Calculated properties

formula, space group, system, method, electron affinity χ [eV]
(110)-oriented ordered Mg0.6Zn0.4O surface, "I4/mmm, No. 139", 4.2-Å-thick slab, DFT-PBEsol, 2.89